With DFT (LDA), we obtain for ZrW2MoSe3S5 [Pm] a near-Fermi-level density of states (DOS, window half-width ≈ 0.4 eV) of 0.303 states/eV per atom. Calculations on Cs2AgAuBr2Cl4 [Fmmm] with DFT-PBEsol yield an electron band mass of 0.23 mₑ. Calculations on a Ga(In)^× center in As2GaIn [P-4m2, No. 115] (32-atom supercell) with DFT-r2SCAN yield an average outward displacement of the defect's nearest neighbors of -0.135 Å and a largest displacement magnitude among host-lattice atoms of 0.144 Å. Calculations on S2Se2SnV [P2/m, No. 10] with MS0 (remark: doubtful: it includes the strain energy of another functional's geometry) yield a formation energy of -0.51 eV atom⁻¹. Calculations on Ge14SiSn [R3m, No. 160] with revPBE0 yield a calculated largest gap near EF of 0.886 eV and a calculated gap between the highest occupied and lowest unoccupied levels of 0.886 eV. With DFT-r2SCAN, we obtain for the (100) surface of NbPt3 [Pmmn] (6.8 Å film) a calculated band gap of 0.00 eV. With HISS, we obtain for a thin (10-10)-oriented layer of As2Ba3BiNa3 (~7 Å thick, indexed on the ordered crystal's axes, outermost Ba replaced by Ca) a calculated minimum direct energy gap of 0.703 eV. With DFT-r2SCAN, we obtain for the (11-20) surface of NaLuSe2 [R-3m] (6.0 Å film) a surface energy of 0.90 J m-2. With DFT-PBEsol, we obtain for Cu5IrNi [Cm, No. 8] a V/N of 11.7 Å^3/atom. With DFT (LDA), we obtain for the (001) surface of RhCu [I41/amd] (11.1 Å film) (remark: doubtful: it includes the strain energy of another functional's geometry) a surface energy of 2.87 J m-2. Calculations on a La(Ba) center in BaPt4Si4 [I4/m, No. 87] (1-in-4 replacement) with DFT-PBEsol yield a ΔE_sub of 0.07 eV. Calculations on a (010) slab of Co2NiSe4 [C2/m, No. 12] (7.1 Å thick layer) with DFT-PBEsol yield a mean distance to the closest neighbouring atom of 2.265 Å, a distance between the top and bottom atomic planes of the slab of 5.442 Å and a shortest interatomic distance of 2.221 Å.